Calculated properties

decomposition of CoH(PF3)4* to CoH(PF3)3* + PF3* on the (100) face of CoSi terminated by both cobalt and silicon and carrying 20.5 Co adatoms per square nanometer, surface cell area 1.56 nm²
functional: rev-vdW-DF2
remark: this method missed its lab check on clean surfaces' barriers; it may split as it lands; the path may rise further; only an estimate, as no saddle converged; further bonds break past the saddle
activation barrier from the adsorbed reactant: 0.38 eV

amorphous Ga-Zn oxide (Ga:Zn = 5:1), O atom (bonded to 2 Ga and 1 Zn; 2.91 Å from the defect) at an O vacancy (charge +2; the missing O was bonded to 2 Ga and 1 Zn; nearest metals Zn at 2.2 Å, Ga at 2.4 Å, Ga at 2.9 Å, Zn at 3.3 Å and Ga at 3.3 Å)
functional: HSE06 on r2SCAN geometries
remark: such values missed their lab check; a learned potential made the glass; includes a lasting rearrangement of the glass
quadrupole coupling C_Q of ¹⁷O: 5.76 MHz

diamond-cubic Ge in Fd-3m, As on Ge's site next to a vacancy of Ge, net spin 1 μB at charge 0 and 0 μB at charge -1
functional: HISS
remark: the spin is unsure; a lower electronic state was found; other motions may carry the capture; such barriers missed their lab check, and real ones can be far lower
Marcus capture barrier (electron capture at charge 0): 0.24 eV

Si3≡Si• dangling bond near the Al2O3/Si(001) interface, 0.5 Å into the Si from interface 2, the lower (001) face of Si against Al2O3, total charge 0, reaction: Si• + H2 → Si-H + H
functional: HSE06
remark: one path at one site in one model; this method missed its lab check
reaction energy from separated reactants to separated products: 1.06 eV